Computed values

| Formula | Symmetry | Method | net magnetization [μB per atom] |
|---|---|---|---|
| Fr2KYCl6 | I4/m | r²SCAN+rVV10 | 0.00 |